Simulation summary

Within RPBE//r²SCAN+rVV10, the reaction O-H* + O-InCl2* → (O)2InCl* + HCl (later ligand exchange; following O-H* + InCl3 → O-InCl2* + HCl; the grafted In is bonded to one O and one OH of the surface) on OH-covered a-SiO₂ with 4.1 OH sites per nm² (simulation box cross-sectional area: 1.45 nm2) (remark: r2SCAN+rVV10 missed its lab check on barriers; may be largely strain; one patch of a glass that a learned potential made; the saddle may be that of another motion) is found to have an activation energy E_a of 1.51 eV, a ΔE‡_rev (adsorbed products → TS) of 0.08 eV and an overall ΔE‡ including the desorption step (greatest rise from any state to any that follows it) of 1.51 eV.
the transition state of the gas-phase abstraction RuF5 + CH3 → RuF4 + CH3F (quintet path) was studied in ωB97X-D3(BJ), where its length of the Ru-F bond being cleaved equals 1.96 Å, its order of the breaking ruthenium-fluorine bond from Mayer analysis equals 0.54, its r(C–F) for the bond being formed equals 1.94 Å and its MBO of the forming C–F bond equals 0.30.
one extra Sc atom in 7% F fluorosilicate glass (SiOF) (q = 0, average of the lowest-energy sites of the cells) was studied in r²SCAN (remark: this method missed its lab check; the glass is a bond-switching model), where its d_NN of Sc equals 1.89 Å.
Within rev-vdW-DF2, solid Zr(iPr-amd)2Cl2 (molecular solid, space group: P21/c, formula units per primitive cell: 8) is found to have a calculated density of 1.399 g/cm3 and a lattice repeat distance along the unique axis of 30.635 Å.